Computed values

A (010) slab of palladium diselenide (PdSe2) (Pa-3) (9.4 Å film) was studied in optB86b-vdW (remark: doubtful: it includes the strain energy of another functional's geometry), where its surface energy equals 0.54 J/m².

Within PET-OMat-S (machine-learned potential), CoNi2Si6(11-20) (P-3m1) (7.6 Å film) is found to have a surface energy of 1.37 J/m².

InAlNSb(11-20) (P3m1) (5.8 Å film) was studied in GGA-PBEsol, where its surface energy equals 0.42 J/m².

Within LDA, MnFe(110) (P4/mmm) (10.3 Å film) (remark: doubtful: it includes the strain energy of another functional's geometry) is found to have a surface energy of 3.98 J/m².

cubic boron nitride(110) (9.0 Å film) was studied in GGA-PBEsol (remark: doubtful: it includes the strain energy of another functional's geometry), where its surface energy equals 3.14 J/m².

Within rigid-ion Morse (force field), ordered Sr0.5Ca0.5O(11-20) (P-6m2) (8.5 Å film) is found to have a surface energy of 1.14 J/m².

Co2PdNi(110) (Pmmm) (8.3 Å film) was studied in r²SCAN (remark: doubtful: it includes the strain energy of another functional's geometry), where its surface energy equals 1.81 J/m².

Within MACE-MPA-0+D3(BJ) (machine-learned potential), ordered Mg0.5Zn0.5O(010) (Pmc21) (5.6 Å film) is found to have a surface energy of 1.51 J/m².

Within WC, Ru2ZnSi(110) (P4/mmm) (8.2 Å film) (remark: doubtful: it includes the strain energy of another functional's geometry) is found to have a surface energy of 2.17 J/m².

Within GGA-PBE, ordered In0.5Ga0.5Sb(11-20) (P3m1) (4.4 Å film) (remark: doubtful: it includes the strain energy of another functional's geometry) is found to have a surface energy of 0.28 J/m².

Within r²SCAN, tetragonal zirconium oxide sulfide(100) (P4/nmm) (3.6 Å film) is found to have a surface energy of 0.43 J/m².

Within r²SCAN, ordered Sc0.75In0.25N(100) (I4/mmm) (4.5 Å film) is found to have a surface energy of 1.17 J/m².

Within LDA, a (010) slab of ditantalum pentoxide (Ta2O5) (Pmmn) (19.7 Å film) (remark: doubtful: it includes the strain energy of another functional's geometry) is found to have a surface energy of 1.01 J/m².

Within GGA-PBE, trigonal tellurium(0001) (9.9 Å film) (remark: doubtful: it includes the strain energy of another functional's geometry) is found to have a surface energy of 0.44 J/m².

TiCrAlC(10-10) (P-3m1) (7.7 Å film) was studied in MACE-MPA-0 (machine-learned potential), where its surface energy equals 2.70 J/m².

CdPbSSe(11-20) (R3m) (4.1 Å film) was studied in PET-OMAD-S (machine-learned potential), where its surface energy equals 0.23 J/m².

alpha-elemental tantalum(110) (9.4 Å film) was studied in r²SCAN (remark: doubtful: it includes the strain energy of another functional's geometry), where its surface energy equals 2.52 J/m². In experiments on Ta (Im-3m), the mean surface energy is 2.5 J/m² (solid-vapor, at the melting point).

A (010) slab of titanium monosilicide (TiSi) (Cmmm) (6.3 Å film) was studied in vdW-DF-cx (remark: doubtful: it includes the strain energy of another functional's geometry), where its surface energy equals 1.47 J/m².

Within PBEsol+D3, the (11-20) surface of CdZn2SSe2 (P3m1) (10.1 Å film) (remark: doubtful: it includes the strain energy of another functional's geometry) is found to have a surface energy of 0.69 J/m².

L12 NbIr3(111) (6.8 Å film) was studied in GGA-PBE, where its surface energy equals 2.59 J/m².

Within PBE+D3, ordered In0.8Ga0.2P0.4As0.6(100) (Imm2) (4.2 Å film) (remark: doubtful: it includes the strain energy of another functional's geometry) is found to have a surface energy of 0.57 J/m².

The (010) surface of MgZn2SeTe2 (Imm2) (4.3 Å film) was studied in GGA-PBEsol, where its surface energy equals 0.33 J/m².

LiCa2Mg(110) (Fm-3m) (5.6 Å film) was studied in PET-OMat-S (machine-learned potential), where its surface energy equals 0.42 J/m².

ZrMoCN(11-20) (P3m1) (4.5 Å film) was studied in LDA, where its surface energy equals 3.04 J/m².